Calculated properties

elementary step SiHCl3(ads) → SiHCl2(ads) + Cl(ads) on CsCl-structured RuSi(110) terminated by both Ru and Si, at a trimethylenemethane precoverage of 2.1 nm⁻², 0.97 nm² cell, tmm: trimethylenemethane by r²SCAN+rVV10//rev-vdW-DF2 (remark: the same calculation in rev-vdW-DF2 missed its lab check on clean surfaces' barriers; it may split as it lands) -> forward activation barrier from the adsorbed reactant 0.64 eV